Simulation summary

According to AM05, SnPt<sub>2</sub>Y [No. 194] has a density of states within about 0.2 eV of the Fermi energy of 0.445 states/eV per atom.

According to r²SCAN, PtAuS2 [P2/m] has an average volume per atom of 20 Å³ per atom.

According to PET-OMat-S (machine-learned potential), rhombohedral NiMnLa<sub>2</sub>O<sub>6</sub> has an average volume per atom of 12 Å³ per atom.

According to GGA-PBEsol, half-Heusler InLiSi has an average volume per atom of 20 Å³ per atom.

At the EAM (force field) level, PdCo<sub>2</sub>Fe<sub>5</sub> [No. 119] ((001) plane strained biaxially by +1.5%) shows an energy relative to the unstrained structure of 2.824 meV per atom and a direction-averaged in-plane stress σ<sub>ip</sub> (positive for tension) of 2.554 GPa.

At the DFT-LDA level, a 2D sheet of HgSnSe<sub>2</sub> shows a mean in-plane stiffness (2D Young's modulus) of 24.84 N/m.

According to GGA-PBEsol, Nb<sub>4</sub>Ti [No. 12] (+1.6% strain along the [100] axis, no transverse cell relaxation) has a density of states within about 0.2 eV of the Fermi energy of 1.462 states/eV per atom, an energy relative to the unstrained structure of 2.936 meV per atom and a tension-positive uniaxial stress of 3.480 GPa.

At the DFT-LDA level, Ga<sub>4</sub>NiPt<sub>2</sub>Y [No. 166] (remark: doubtful: it includes the strain energy of another functional's geometry) shows a formation enthalpy of -0.6 eV/atom.